Calculations on La₆BiAsO₁₂ in R3̄, rhombohedral with SCAN+rVV10 yield a formation energy of -3.14 eV per atom. Calculations on Ca₃Cd₂ in P3̄m1, trigonal with PET-MAD-S 1.6 (machine-learned potential) yield a volume of 32.7 Å³ per atom. With PBEsol, we obtain for Ta₂Mo in P3̄m1, trigonal a lattice constant a of 4.568 Å, a lattice constant c of 5.559 Å, a density of 15.14 g/cm³ and a mean distance to the nearest neighbour of 2.767 Å. Calculations on WPtAg in P4/nmm, tetragonal (under biaxial strain of -1.2% in the (001) plane) with HSE06 yield a density of states within about 0.2 eV of the Fermi level of 0.346 states/eV per atom, an energy relative to the unstrained cell of 5.323 meV/atom and a mean in-plane stress, positive in tension of -4.491 GPa. Calculations on TiMoN₂ in P312, trigonal with TPSS yield a density of states within about 0.4 eV of the Fermi level of 0.328 states/eV per atom. With r2SCAN, we obtain for TiTaMo₂ in Pmmm, orthorhombic a volume of 16.3 Å³ per atom. With vdW-DF3-opt1, we obtain for hR24-WB₃ in R3̄m, rhombohedral a volume of 9.1 Å³ per atom. With PBEsol, we obtain for Mo₄B₂SnGe in P6̄m2, hexagonal a lowest optical phonon at the zone centre (negative if imaginary) of 91.24 cm⁻¹, a resistivity from phonons at 300 K (in the basal plane) of 22.37 μΩ cm, a resistivity from phonons at 300 K (along c) of 56.57 μΩ cm, an electron-phonon coupling constant λ of 0.453 and an electrons' mean free path at 300 K of 5.287 nm.